Computed values

compound, symmetry, functional, result
tetragonal Sc5PtIn4, No. 123, r²SCAN, net spin moment (with spin-orbit coupling) 0.25 μB per formula unit
monoclinic Cs3InS3, No. 12, r²SCAN+rVV10, mean Bader charge (Cs) 0.79 e; mean Bader charge (In) 1.25 e; mean Bader charge (S) -1.21 e
Li4CoH6, P4/mnc, r²SCAN, states at the Fermi level 0.068 per eV per atom
Mg4In4Ga, I4/mmm, r²SCAN, "electrons per atom (filled shells, Ga 4p) 2.2; band centre from the Fermi level (filled shells, Ga 4p) -3.30 eV"
orthorhombic ErNiGe2, No. 71, r²SCAN, "electrons per atom (filled shells, Ge 4p) 2.9; band centre from the Fermi level (filled shells, Ge 4p) -3.55 eV"
tetragonal Ti2CoNiPt2Al2, No. 115, r²SCAN, bulk modulus 191 GPa
triclinic CaMn4O8, No. 2, r²SCAN+U, field gradient Vzz (Ca) -4.88 ×10²¹ V/m²; field gradient's asymmetry (Ca) 0.30; quadrupole coupling size (Ca) 4.81 MHz; highest NQR line (Ca) 1.02 MHz
FeRhGe, P4/nmm, r²SCAN, volume 14 Å³/atom
Ca5MnCl12, C2/m, r²SCAN+U+rVV10, energy above hull 33 meV/atom; density 2.36 g/cm³
rhombohedral ZrRh4Ga3, No. 166, r²SCAN, density 10.2 g/cm³
La2PuS3, P-3m1, r²SCAN, net magnetic moment 0.9 μB/atom
monoclinic TcOCl2, No. 12, r²SCAN+rVV10, quadrupole coupling size (O) 0.129 MHz; highest NQR line (O) 0.037 MHz
triclinic C14H26CoO6, No. 2, r²SCAN+rVV10, mean spins with what they induce (Co) 3 μB
ZrRh6Al5, Cmmm, r²SCAN, field gradient Vzz (Zr) 0.96 ×10²¹ V/m²; field gradient's asymmetry (Zr) 0.20; quadrupole coupling size (Zr) 4.07 MHz; highest NQR line (Zr) 1.21 MHz
rhombohedral KTbTeSe, No. 160, r²SCAN+rVV10 shifted to the HSE06 gap, refractive index at long wavelengths 2.42; electronic permittivity 5.84; refractive index at 589 nm 2.65; birefringence at long wavelengths 0.163; birefringence at 589 nm 0.278; onset of direct absorption at 1 per μm 2.95 eV
tetragonal LaIrPdP2, No. 129, r²SCAN, interband ε2 (3 eV) 10; interband ε2 (5 eV) 9.6